formula & space group & theory & valence-band spin splitting Δv [meV] & coefficient α of the SOC-induced valence-band spin splitting [eV Å] & conduction-band spin splitting [meV] \\
\hline
La2BeGa2O7 & P-421m & r2SCAN+SOC & 0.00 & 0.08 & 0.00 \\